formula; symmetry; functional; volume [Å3/atom]
In3GaO6; R3; MACE-MPA-0 (machine-learned potential); 12.3